compound, case, theory, remark, result
Sn at the Σ9 (221)[1-10] symmetric tilt grain boundary in fcc Rh, one solute atom per 0.87 nm², r2SCAN, this method missed its lab check, segregation energy from a substitutional site in bulk Rh (negative if bound) (most stable site) -0.25 eV
a single Ti adatom on Co(0001) under 1.5% of biaxial compression, -, RPBE, the same calculation in r2SCAN+rVV10 missed its lab check on metal adatoms, adsorption energy from the free atom (negative if bound) -4.781 eV